DFT results

With DFT-r2SCAN, we obtain for O_i near the a-HfO2/a-In2O3 interface (1.4 Å into the amorphous In2O3 from interface 1, bonded to 2 In + 1 O at charge +2, bonded to 4 In at charge -2) (remark: one site in one model; shallow levels aren't counted; includes a wider rearrangement of the stack; the defect moves or rebonds away from this site; its depth differs with its charge) a stable charge state at the VBM of amorphous In2O3 of 2 e and an equilibrium defect charge in the n-type limit, EF = EC of amorphous In2O3 of -2 e.